Computed values

LDA gives the Pb_{Al} defect (site 2 of 3) in GaAl3O6 (R3, #146) (1 out of 12) a total magnetic moment per cell of 0.927 μB and a largest single-site spin moment (m_max) of 0.249 μB.

PBE gives a neutral As-on-Ga antisite in InGaAlAs3 (P3m1) (24-atom cell) (remark: doubtful) a total magnetic moment per cell of 0.193 μB and a largest single-site spin moment (m_max) of 0.019 μB.

PBE+D3(BJ) predicts that a neutral H interstitial in InAlN2 (P3m1) (36-atom cell) (remark: doubtful) has a total magnetic moment per cell of 0.111 μB and a largest single-site spin moment (m_max) of 0.017 μB.

PBE gives the Ga_{Ti} defect in TiSnO4 (F-43m, #216) (1 out of 4) a total magnetic moment per cell of 1 μB and a largest single-site spin moment (m_max) of 0.201 μB.

PBEsol predicts that the Se_{S} defect (next to 2 Hg and 2 Mn) in MnHg2S3 (I-4m2, #119) (1 out of 12) has a total magnetic moment per cell of 0.000 μB and a largest single-site spin moment (m_max) of 3.802 μB.

B3LYP predicts that the N_{O} defect (site 6 of 6) in WMoO6 (P21/m, #11) (with 8.33% nitrogen) has a total magnetic moment per cell of 1 μB and a largest single-site spin moment (m_max) of 0.598 μB.

PBEsol gives F substituting for O (site 2 of 3) in θ-Al2O3 (C2/m) (5.56% F) a total magnetic moment per cell of 1 μB and a largest single-site spin moment (m_max) of 0.091 μB.

LDA gives the Sb_{Ge} defect in a sheet of GeSc2Te4 (1 out of 4) (remark: doubtful: the moment doesn't fit the electron count, so bands are partly filled on this k-mesh) a total magnetic moment per cell of 0.507 μB and a largest single-site spin moment (m_max) of 0.127 μB.

PBEsol predicts that a neutral Lu vacancy in LuAl3O6 (R3) (40-atom cell) has a total magnetic moment per cell of 3 μB and a largest single-site spin moment (m_max) of 0.382 μB.

r²SCAN+rVV10 gives the O_{i}⁰ defect in CsFeS2 (Imm2, #44) (32-atom simulation cell) a total magnetic moment per cell of 0.000 μB and a largest single-site spin moment (m_max) of 3.264 μB.

PBEsol predicts that a neutral Hf vacancy in HfSnO4 (P-421m) (48-atom cell) has a total magnetic moment per cell of 3.926 μB and a largest single-site spin moment (m_max) of 0.481 μB.

mBJ gives Ag substituting for Cd (site 2 of 3) in Mg2ZnCd3O6 (Cm) (1 in 6) a total magnetic moment per cell of 1 μB and a largest single-site spin moment (m_max) of 0.355 μB.

PBE predicts that the F_{O} defect (next to 1 Si and 2 Ti) in TiSiO4 (Cmmm, #65) (with 6.25% fluorine) (remark: doubtful) has a total magnetic moment per cell of 1 μB and a largest single-site spin moment (m_max) of 0.410 μB.

PBEsol gives the V_{As}⁰ defect (site 2 of 4) in In3As2Sb (P3m1, #156) (36-atom simulation cell) (remark: doubtful) a total magnetic moment per cell of 0.351 μB and a largest single-site spin moment (m_max) of 0.032 μB.

PBE+D3(BJ) gives the V_{Li}⁰ defect (site 1 of 2) in beta-Li3PO4 (32-atom simulation cell) a total magnetic moment per cell of 1 μB and a largest single-site spin moment (m_max) of 0.105 μB.

PBEsol gives N substituting for O (6-fold site) in BaSrTi2O6 (I4mm) (1 in 18) a total magnetic moment per cell of 1 μB and a largest single-site spin moment (m_max) of 0.517 μB.

PBE gives the N_{C} defect (site 2 of 3) in moissanite-6H (SiC) (with 4.17% nitrogen) (remark: doubtful) a total magnetic moment per cell of 0.270 μB and a largest single-site spin moment (m_max) of 0.013 μB.

SCAN predicts that the V_{Si}⁰ defect in willemite-II Si3N4 (28-atom simulation cell) has a total magnetic moment per cell of 4 μB and a largest single-site spin moment (m_max) of 0.519 μB.

LDA predicts that the As_{i}⁰ defect in GaAlPAs (Pmm2, #25) (32-atom simulation cell) has a total magnetic moment per cell of 0.926 μB and a largest single-site spin moment (m_max) of 0.301 μB.

PBEsol gives the Sn_{Mn} defect in LiMnO2 (P2/c, #13) (1 out of 8) (remark: doubtful: the moment doesn't fit the electron count, so bands are partly filled on this k-mesh) a total magnetic moment per cell of 3.525 μB and a largest single-site spin moment (m_max) of 3.692 μB.

PBE predicts that the W_{Hf} defect in monoclinic HfO2 (P21/c, #14) (1 out of 8) has a total magnetic moment per cell of 2 μB.

PBE predicts that the Pb_{Al} defect (site 5 of 6) in GaAl6As7 (Cm, #8) (1 out of 18) (remark: doubtful) has a total magnetic moment per cell of 0.250 μB and a largest single-site spin moment (m_max) of 0.028 μB.

HSE06 predicts that the Al_{Ge} defect in a sheet of SnGeSSe3 (with 25% aluminum) (remark: doubtful) has a total magnetic moment per cell of 1 μB.

PBE+D3(BJ) gives the Cd_{In} defect in InGaS2 (P-6m2, #187) (with 25% cadmium) (remark: doubtful) a total magnetic moment per cell of 0.158 μB and a largest single-site spin moment (m_max) of 0.031 μB.